DFT results

- CuNiO2 (C2/m), (11-2) surface, ending in O over CuNi, from the bulk band edges: r2SCAN+U valence band maximum below the vacuum level 5.0 eV